{"formula": "P-6m2 MoP (10-10)/P2₁3 RuSi (100) junction", "xc": "r2SCAN+rVV10", "minimum atom–atom distance between film and substrate [Å]": 2.25, "interfacial dipole [eV]": 0.78}
{"formula": "Pm-3m YMg (110)/F-43m ZnSe (110) junction", "xc": "r2SCAN+rVV10", "minimum atom–atom distance between film and substrate [Å]": 2.78, "interfacial dipole [eV]": -0.72}